Calculated properties

An O atom (neighbours Ga at 1.83 Å (which has 4 O), Zn at 2.03 Å (4 O), In at 2.10 Å (5 O)) in amorphous InGaZnO4 of low density (5.24 g/cm³) (defect-free, quenched sample 1, 1 eV broadening, energy scale calibrated to ZnO's measured peak) was studied in r2SCAN with a full core hole (remark: not checked against measurements; a learned potential made the glass), where its maximum cross-section σ_max of the 1st of 3 O K-edge absorption peaks equals 0.98 Mb, its O K-edge XAS peak cross-section (peak 2 of 3) equals 0.82 Mb and its oxygen K-edge X-ray absorption cross section at peak 3 of 3 equals 0.43 Mb.

Within r2SCAN with a full core hole, an O atom (neighbours In at 2.05 Å (which has 5 O), In at 2.14 Å (6 O), In at 2.20 Å (6 O)) in amorphous phase of In-Ga-Zn-O with 2:1:1 cation stoichiometry (defect-free quenched configuration #1, spectral broadening 1 eV, measured ZnO peak used as the energy calibration standard) (remark: not checked against measurements; a learned potential made the glass) is found to have a maximum cross-section σ_max of the 1st of 3 O K-edge absorption peaks of 1.18 Mb, an O K-edge XAS peak cross-section (peak 2 of 3) of 0.66 Mb and an oxygen K-edge X-ray absorption cross section at peak 3 of 3 of 0.39 Mb.

An O atom (neighbours Ga at 1.85 Å (which has 4 O), In at 2.19 Å (5 O), In at 2.21 Å (6 O), In at 2.34 Å (5 O)) in amorphous In-Ga-O with In:Ga = 3:1 (defect-free quenched configuration #3, spectral broadening 1 eV, measured ZnO peak used as the energy calibration standard) was studied in r2SCAN with a full core hole (remark: not checked against measurements; a learned potential made the glass), where its maximum cross-section σ_max of the 1st of 3 O K-edge absorption peaks equals 1.03 Mb, its O K-edge XAS peak cross-section (peak 2 of 3) equals 0.82 Mb and its oxygen K-edge X-ray absorption cross section at peak 3 of 3 equals 0.84 Mb.

Within r2SCAN with a full core hole, an O atom (neighbours Ga at 1.85 Å (which has 4 O), Ga at 1.91 Å (4 O), Ga at 1.91 Å (4 O)) in amorphous In-Ga-O with In:Ga = 1:1 (defect-free quenched configuration #2, spectral broadening 1 eV, measured ZnO peak used as the energy calibration standard) (remark: not checked against measurements; a learned potential made the glass) is found to have a maximum cross-section σ_max of the 1st of 3 O K-edge absorption peaks of 1.52 Mb, an O K-edge XAS peak cross-section (peak 2 of 3) of 0.49 Mb and an oxygen K-edge X-ray absorption cross section at peak 3 of 3 of 0.41 Mb.

Within LAK with a full core hole on r2SCAN geometries, an O atom (neighbours Ga at 1.83 Å (which has 4 O), Zn at 2.05 Å (4 O), Zn at 2.20 Å (4 O), In at 2.24 Å (5 O); 3.28 Å from the defect) at an O vacancy (charge +2; the missing O was bonded to 1 Ga and 3 Zn; nearest metals Zn at 2.1 Å, Zn at 2.4 Å, Ga at 2.5 Å, Ga at 2.9 Å and Zn at 3.2 Å) in amorphous In-Ga-Zn oxide (In:Ga:Zn = 1:3:6) (1 eV broadening, energy scale calibrated to ZnO's measured peak) (remark: not checked against measurements; a learned potential made the glass; the structure isn't a minimum in HSE06; includes a lasting rearrangement of the glass) is found to have a maximum cross-section σ_max of the 1st of 2 O K-edge absorption peaks of 0.92 Mb and an O K-edge XAS peak cross-section (peak 2 of 2) of 0.91 Mb.

An O atom (neighbours Ga at 1.88 Å (which has 5 O), Zn at 1.93 Å (4 O), In at 2.06 Å (5 O)) in amorphous phase of In-Ga-Zn-O with 1:1:4 cation stoichiometry (defect-free quenched configuration #1, spectral broadening 1 eV, measured ZnO peak used as the energy calibration standard) was studied in r2SCAN with a full core hole (remark: not checked against measurements; a learned potential made the glass), where its maximum cross-section σ_max of the 1st of 5 O K-edge absorption peaks equals 0.89 Mb, its O K-edge XAS peak cross-section (peak 2 of 5) equals 0.71 Mb, its oxygen K-edge X-ray absorption cross section at peak 3 of 5 equals 0.71 Mb, its oxygen K-edge X-ray absorption cross section at peak 4 of 5 equals 0.67 Mb and its oxygen K-edge X-ray absorption cross section at peak 5 of 5 equals 0.63 Mb.

An O atom (neighbours Zn at 1.88 Å (which has 4 O), Zn at 2.07 Å (5 O), Zn at 2.14 Å (4 O), In at 2.22 Å (5 O)) in amorphous In-Zn oxide (In:Zn = 1:3) (defect-free, quenched sample 1, 1 eV broadening, energy scale calibrated to ZnO's measured peak) was studied in r2SCAN with a full core hole (remark: not checked against measurements; a learned potential made the glass), where its maximum cross-section σ_max of the 1st of 2 O K-edge absorption peaks equals 0.91 Mb and its O K-edge XAS peak cross-section (peak 2 of 2) equals 0.66 Mb.

Within LAK with a full core hole on r2SCAN geometries, an O atom (neighbours Zn at 2.06 Å (which has 4 O), Zn at 2.07 Å (5 O), In at 2.07 Å (5 O), In at 2.19 Å (5 O); 2.52 Å from the defect) at an O vacancy (charge +2; the missing O was bonded to 3 In and 1 Zn; nearest metals Zn at 2.1 Å, In at 2.4 Å, In at 2.6 Å, In at 2.7 Å and Zn at 2.8 Å) in amorphous In-Zn oxide (In:Zn = 1:1) (1 eV broadening, energy scale calibrated to ZnO's measured peak) (remark: not checked against measurements; a learned potential made the glass) is found to have a maximum cross-section σ_max of the 1st of 4 O K-edge absorption peaks of 1.08 Mb, an O K-edge XAS peak cross-section (peak 2 of 4) of 0.69 Mb, an oxygen K-edge X-ray absorption cross section at peak 3 of 4 of 0.41 Mb and an oxygen K-edge X-ray absorption cross section at peak 4 of 4 of 0.42 Mb.

An O atom (neighbours Ga at 1.82 Å (which has 4 O), Zn at 1.98 Å (5 O), In at 2.05 Å (5 O)) in amorphous phase of In-Ga-Zn-O with 1:3:2 cation stoichiometry (defect-free quenched configuration #3, spectral broadening 1 eV, measured ZnO peak used as the energy calibration standard) was studied in r2SCAN with a full core hole (remark: not checked against measurements; a learned potential made the glass), where its maximum cross-section σ_max of the 1st of 4 O K-edge absorption peaks equals 1.18 Mb, its O K-edge XAS peak cross-section (peak 2 of 4) equals 0.86 Mb, its oxygen K-edge X-ray absorption cross section at peak 3 of 4 equals 0.43 Mb and its oxygen K-edge X-ray absorption cross section at peak 4 of 4 equals 0.45 Mb.